compound & symmetry & case & functional & remark & result \\
\hline
beta-NaAlO$_2$ & - & - & an optimally tuned hybrid (PBE-based) & - & min. direct gap minus E$_g$ (optimally tuned hybrid DFT) 0.06 eV; optimally tuned α$_{SR}$ 37.2 %; spread of the Wannier function used for tuning 0.89 Å² \\
orthorhombic Sr$_2$Si & - & - & Boltzmann equation in r2SCAN & - & fractional contribution of intermode tunnelling to κ$_{ph}$ at T = 300 K from the phonon Boltzmann equation in r2SCAN 9.00 %; r2SCAN anisotropy ratio (max/min) of the lattice thermal conductivity κ$_L$ at 300 K 1.19; minimum over directions of the r2SCAN lattice thermal conductivity (LTC) at 300 K 1.39 W/mK; mean phonon Γ/ω (r2SCAN, 300 K) 2.2 %; average κ$_L$ at 300 K (BTE, r2SCAN) 1.52 W/mK \\
monoclinic Cu$_2$CdSiSe$_3$S & Cm, No. 8 & temperature: 300 & Boltzmann equation in the hybrid HSE06 & - & orientationally averaged κ$_{ph}$ at T = 300 K from the BTE with HSE06 force constants 3.26 W/mK; lattice thermal conductivity along the least conductive direction at 300 K (BTE, HSE06) 2.96 W/mK; ratio of largest to smallest principal lattice thermal conductivity at 300 K from the phonon Boltzmann equation at the HSE06 level 1.16; average phonon linewidth-to-frequency ratio at 300 K from the Boltzmann transport equation with HSE06 3.52 %; relative coherence contribution to the lattice thermal conductivity at 300 K (BTE, HSE06) 3.27 % \\
LaAg2Al3 & P6/mmm & - & r²SCAN & - & r2SCAN electron-phonon resistivity at 300 K in the lowest-resistivity direction, including any SOC correction 17.28 μΩ·cm \\
orthorhombic SrNiN & Pnma, No. 62 & - & r2SCAN+DMFT at 600 K with no U on the anions, paramagnetic, from the conductivity under 0.5 eV & - & plasma energy from the DMFT conductivity integrated up to 0.5 eV 2.29 eV \\
monoclinic Ba$_5$B$_4$O$_{10}$F$_2$ & C2/c, No. 15 & - & r²SCAN & - & bulk modulus 69 GPa \\
hexagonal Zr$_4$SiC$_3$ & P6$_3$/mmc, No. 194 & compare: mixture & DFT-LDA & - & LDA-calculated energy gap 0.00 eV \\
rhombohedral Ba$_3$Pt$_7$B$_2$ & R$\bar{3}$m, No. 166 & - & phonons alone in PBEsol, at 300 K, with spin-orbit coupling & - & electron-phonon resistivity at 300 K (SOC included) 31.54 μΩ·cm; electron λ$_{mfp}$ (300 K, with SOC) 11.1 nm \\
trigonal GaAlN$_2$ & P3m1, No. 156 & - & HISS & - & band gap calculated with HISS 5.11 eV; theoretical E$_g$^dir − E$_g$ (HISS) 0.00 eV \\
monoclinic ScNi$_8$P$_2$(310) slab & C2/m, No. 12 & spin polarization neglected & r²SCAN & - & surface formation energy 1.87 J m-2 \\
orthorhombic Cd$_2$SnGeN$_4$ & Pmn2$_1$, No. 31 & - & r²SCAN & - & lattice thermal conductivity κ$_a$ at 300 K from r2SCAN BTE calculations 26.88 W/mK; lattice thermal cond. κ$_{latt}$ ∥ b (T = 300 K, r2SCAN, Boltzmann eq.) 19.78 W/mK; lattice thermal conductivity along the c axis at 300 K (BTE, r2SCAN) 26.32 W/mK; Λ at κ$_{cum}$/κ$_L$ = 0.5 (r2SCAN phonon BTE, 300 K) 250.4 nm; Tr(κ$_L$)/3 of the isotopically pure material at 300 K (BTE, r2SCAN functional) 25.84 W/mK; four-phonon (4ph) share of scattering among the phonons responsible for heat transport at 300 K from the Peierls–Boltzmann equation in r2SCAN 5.8 % \\
orthorhombic MnPt$_5$(151) slab & Cmmm, No. 65 & - & r²SCAN & - & surface formation energy 2.01 J m-2 \\
monoclinic Y$_2$O$_2$(O$_2$) & C2/m, No. 12 & - & r2SCAN+rVV10 & - & volumetric mass density 5.26 g cm⁻³; energy relative to competing phases -17 meV/atom; atomisation energy per atom 6.64 eV per atom \\
HfZrO4 & P-4m2 & - & crystal optics for second-harmonic generation (r2SCAN's bands, shifted to HSE06's gap) & - & shortest phase-matching SHG output wavelength 299 nm; refractive-index anisotropy at 1064 nm 0.108; walk-off angle ρ for the best phase-matched direction at 1064 nm 2.9 degrees \\
trigonal Hg$_2$SeS & P3$_2$21, No. 154 & - & r²SCAN & - & ΔE$_f$ -0.25 eV per atom \\
1T-PtSe$_2$ & P$\bar{3}$m1, No. 164 & - & r2SCAN+rVV10 & - & Λ at κ$_{cum}$/κ$_L$ = 0.5 (r2SCAN phonon BTE, 300 K) 86.9 nm; four-phonon (4ph) share of scattering among the phonons responsible for heat transport at 300 K from the Peierls–Boltzmann equation in r2SCAN 4.0 % \\
orthorhombic La$_4$Ni$_2$InB$_6$ & Cmmm, No. 65 & - & r²SCAN & - & shear modulus 33 GPa; Young's modulus (Y) 84 GPa \\
orthorhombic TiNbB$_2$ & Amm2, No. 38 & - & r²SCAN & - & Allen-Dynes logarithmic average frequency ω$_{ln}$ calculated with the r2SCAN functional 39.6 meV; r2SCAN-calculated λ × mean-squared phonon energy 773 meV² \\
monoclinic HfTeO$_5$ & C2/c, No. 15 & - & HSE06, with r2SCAN's spin-orbit correction & - & theoretical photodiode E$_g$ 4.04 eV \\
orthorhombic Hf$_4$AlC$_2$ & Cmcm, No. 63 & - & r²SCAN & - & ΔE$_f$ -0.74 eV per atom \\
rhombohedral Bi$_2$Sb$_2$Te$_3$Se$_3$ & R3m, No. 160 & - & HSE06+D3 & - & theoretical bandgap 0.37 eV \\
cubic Zr$_3$SnO$_8$ & P$\bar{4}$3m, No. 215 & - & an optimally tuned hybrid (PBE-based, with a spin-orbit correction) & - & min. direct gap minus E$_g$ (optimally tuned hybrid DFT) 0.04 eV \\
YSbTe & P4/nmm & - & r2SCAN+rVV10 & - & volumetric mass density 6.70 g cm⁻³; energy relative to competing phases -68 meV/atom; atomisation energy per atom 4.53 eV per atom; total density of states (TDOS) at E$_F$ 0.17 per eV per atom \\
hexagonal Na$_5$Au$_{10}$Ga$_{16}$(10$\bar{1}$1) slab & P6$_3$/m, No. 176 & - & r²SCAN & perhaps lowered by a distortion & surface formation energy 0.74 J m-2 \\
gamma-CuMoO$_4$ & P$\bar{1}$, No. 2 & - & r2SCAN+U & without scattering by spins & κ$_L$ along a at 300 K (BTE, r2SCAN+U) 3.76 W/mK; κ$_{lat}$,b (300 K, BTE, r²SCAN+U) 2.03 W/mK; c-axis lattice thermal conductivity at 300 K from the Boltzmann transport equation with r2SCAN+U 2.63 W/mK; r2SCAN+U Boltzmann-transport lattice thermal conductivity κ$_l$ along the highest-κ direction at 300 K 3.98 W/mK; average κ$_L$ at 300 K without isotope scattering (r2SCAN+U, phonon BTE) 3.02 W/mK \\
rhombohedral DyOF & - & - & HSE06+D3 & - & ΔE$_f$ -4.14 eV per atom \\
trigonal AlSiSe$_3$ & P$\bar{3}$1m, No. 162 & - & r²SCAN & - & shear modulus 16 GPa; Young's modulus (Y) 41 GPa \\
cubic ScAg$_2$Al & Fm$\bar{3}$m, No. 225 & - & r²SCAN & - & net transport spin polarization along the majority-spin direction 0.00 %; lowest intraband plasma frequency over all polarization directions 4.90 eV; ħω_p (largest principal component) 4.90 eV; ρλ product 14.2 10⁻¹⁶ Ω m²; minimum ρλ over the transport axes 14.2 10⁻¹⁶ Ω m²; product of bulk resistivity and mean free path along the least favourable axis 14.2 10⁻¹⁶ Ω m² \\
rhombohedral LaSnO & R$\bar{3}$m, No. 166 & - & HSE & - & theoretical bandgap 0.69 eV \\
orthorhombic Zr$_2$TiC$_3$ & Immm, No. 71 & - & r²SCAN & - & bulk modulus 236 GPa \\
orthorhombic BaAu$_2$SiSe$_4$(010) slab & I222, No. 23 & - & r²SCAN & - & surface formation energy 0.16 J m-2 \\
orthorhombic PrZrIr & Pnma, No. 62 & - & r²SCAN & - & volumetric mass density 9.85 g cm⁻³; energy relative to competing phases 24 meV/atom; total density of states (TDOS) at E$_F$ 0.71 per eV per atom \\